Simulation summary

DFT-r2SCAN predicts that WNb (P4/nmm) has an unscreened Drude plasma frequency ħω_p of 7.60 eV, a minimum principal-axis bare plasma energy ħω_p,min of 7.40 eV, a lowest plasmon excitation energy of 14.68 eV, a localised surface plasmon Q factor (−ε1/ε2) for 633 nm light of 0.12, an absorptance averaged over the solar spectrum in the opaque limit of 34 % and a T_lum (film thickness 10 nm) of 19 %.
DFT-r2SCAN predicts that Ni4Ag2Si7 (C2/m) has a single-crystal elastic constant C44 of 84.9 GPa, a single-crystal elastic constant C55 of 76.6 GPa, a single-crystal elastic constant C66 of 52.7 GPa, a single-crystal elastic constant C15 of -10.9 GPa, a single-crystal elastic constant C25 of -21.4 GPa and a single-crystal elastic constant C35 of 18.1 GPa.
r2SCAN+rVV10 predicts that C7H8Br2 (P-1) has a hole effective mass mh* at 34° from the (100) normal of 1.2 m_e, a hole mass 21° off [101] of 5.0 m_e and a mh* (15° from b*) of 15 m_e.
DFT-r2SCAN predicts that Mg2RhAu (P4/mmm) has an imaginary part of the dielectric constant due to interband transitions at 3 eV of 11 and an imaginary part of the dielectric constant due to interband transitions at 5 eV of 3.3.